Simulation summary

Mo(110) (clean) vs. a-SiO2 (4.1 OH nm⁻²), initial uptake of MoO2Cl2 after the inhibitor butyl(dimethylamino)dimethylsilane (100 Pa; a full layer wherever it stays), precursor at 10 Pa / transition-state theory on optB88-vdW//r²SCAN+rVV10 (no better than guessing on published processes) (remark: r2SCAN+rVV10 missed its lab check on sticking probabilities; first steps on ideal surfaces, not a film's selectivity; one patch of a glass that a learned potential made; the slab has a lower form; this approach missed its lab check on selectivity; uptake on Mo(110) is rough; uptake on SiO2 may be too high) / log10 of the uptake selectivity for Mo(110) over SiO2 (ratio of rates) at 250 °C 7.7 / log10 of the uptake selectivity for Mo(110) over SiO2 (ratio of rates) at 400 °C 7.0